aluminium tantalate (Pbcn), Ta_{Al}×, relative to the pure elements, supercell of 48 atoms / MACE-MPA-0+D3(BJ) (machine-learned potential) / defect formation enthalpy ΔH_f: 0.46 eV